Computed values

Calculations on Cl substituting for Se (site 1 of 2) in MgAg2SiSSe3 (space group Cm) (1 in 12) with DFT-PBEsol yield a calculated electronic gap between occupied and empty levels of 0.090 eV.
Calculations on ordered Ba0.5Sr0.5Te (space group P4/mmm) with DFT (LDA) yield a calculated smallest valence-to-conduction band gap at the same k-point of 1.550 eV.
With PET-OMAD-S+D3(BJ) (machine-learned potential), we obtain for a neutral vacancy on the In sublattice (V_In) (site 5 of 5) in ordered In0.625Al0.375P0.125Sb0.875 (space group Pm) (32-atom cell, μi = μi(pure element)) a defect formation energy of 1.71 eV.
Calculations on the (110) surface of HfPt2Au (space group P4/mmm) (4.9 Å film) with MACE-MPA-0 (machine-learned potential) yield an E_surf of 1.11 J m⁻².
With hybrid DFT (HSE06), we obtain for Ca1 F6 Ga1 Li1 (space group P312) a calculated smallest valence-to-conduction band gap at the same k-point of 9.165 eV.
With hybrid DFT (HSE06), we obtain for Na3BaCa2Sb2Bi (space group Amm2) an E_f of -0.88 eV/atom.
Calculations on Mo4 Nb2 Ta1 W1 (space group P2/m) with r2SCAN+SOC yield a mean density of states in a window of roughly ±0.4 eV centred on EF of 0.550 states/eV per atom.
With SevenNet-0 (machine-learned potential), we obtain for Ni2 Pt2 W1(110) surface (space group C2/m) (d_slab = 9.5 Å) an E_surf of 2.07 J m⁻².
Calculations on a neutral vacancy on the Te sublattice (V_Te) in As3 Sc8 Se1 Te3 (space group R-3m) (cell size N_atoms = 30) with SCAN+rVV10 yield a mean density of states in a window of roughly ±0.4 eV centred on EF of 0.556 states/eV per atom.
With r2SCAN+rVV10, we obtain for Sn2 Te3 (space group R-3m) a mean density of states in a window of roughly ±0.2 eV centred on EF of 0.478 states/eV per atom.
With hybrid DFT (HSE06), we obtain for Au1 Cu5(100) surface (space group Cmmm) (d_slab = 7.3 Å) a calculated bandgap of 0.00 eV.
With DFT (LDA), we obtain for a neutral Sn-on-Ge antisite (site 2 of 2) in Sn5Ge2Si3 (space group Imm2) (30-atom cell) a mean density of states in a window of roughly ±0.4 eV centred on EF of 0.115 states/eV per atom.
Calculations on a neutral vacancy on the vanadium sublattice (v_V) in C5 Ti3 V1 W1 (space group R3m) (40-atom cell, μi = μi(pure element)) with hybrid DFT (HSE06) (remark: doubtful: it includes the strain energy of another functional's geometry) yield a defect formation energy of 5.01 eV.
Calculations on a neutral Cu-on-Sn antisite in Ag2CuSnSe4 (space group I-4) (32-atom cell, from the pure elements) with DFT (LDA) (remark: doubtful: it includes the strain energy of another functional's geometry) yield a defect formation energy of 1.94 eV.
Calculations on neutral Ge on the Co site (Ge_Co) (next to 2 As and 2 Ge) in As1 Co4 Ge3 La2 (space group P4mm) (30-atom cell, μi = μi(pure element)) with PET-OMat-S (machine-learned potential) yield a defect formation energy of 1.43 eV.
With DFT-PBEsol, we obtain for a neutral Ag interstitial in CaAu4Ag2 (space group I4/mmm) (28-atom cell, from the pure elements) a defect formation energy of 2.41 eV.
With hybrid DFT (HSE06), we obtain for As1 Cr1 Mo1 P3 (space group Cm) a calculated bandgap of 0.00 eV.
With optB86b-vdW, we obtain for a neutral N vacancy (site 5 of 5) in Ga2B3N5 (space group Cm) (30-atom cell, from the pure elements) (remark: doubtful: it includes the strain energy of another functional's geometry) a defect formation energy of 4.73 eV.
With DFT (r2SCAN), we obtain for Re replacing Si (Re_Si) in iron disilicide (space group P4/mmm) (1 out of 16) a cell parameter a of 2.670 Å, a lattice parameter c of 5.212 Å, an average distance from the dopant site to its 5 nearest neighbors of 2.492 Å and a lattice volume change on a per-atom basis of 1.248 %.
With hybrid DFT (HSE06), we obtain for stannite Cu2ZnSiTe4 a calculated widest band gap in the vicinity of the Fermi level of 1.154 eV and a calculated electronic gap between occupied and empty levels of 1.154 eV. Measurements on it find a band gap of 1.47 eV (tetragonal).
With hybrid DFT (HSE06), we obtain for CaSiSeO6 (space group P312) a calculated bandgap of 5.33 eV.
Calculations on C1 N4 Nb1 W4 (space group P3m1) with optPBE-vdW yield a mean density of states in a window of roughly ±0.4 eV centred on EF of 0.392 states/eV per atom.
Calculations on Ga2 Mn2 Si1(10-10) surface (space group P-3m1) (d_slab = 10.4 Å) with HSEsol yield a net magnetic moment μ of 1.30 μB/atom.
Calculations on Ge3 Nb4 W1(101) surface (space group I4/mcm) (d_slab = 11.4 Å) with hybrid DFT (HSE06) yield an E_vac − EF of 4.07 eV.